Computed values

Ge on W's site in free-standing monolayer 2H-WSe2; dielectric-dependent range-separated hybrid r2SCAN (remark: such values missed their lab check); (1+/0) defect level above the top of the valence band 0.41 eV; donor ionization energy (1+/0) 2.16 eV; absolute (+1/0) transition level (vacuum level = 0) -5.35 eV; acceptor ionization energy (0/1-) 1.35 eV; (0/1-) defect level below the bottom of the conduction band 1.22 eV; absolute (0/-1) transition level (vacuum level = 0) -4.41 eV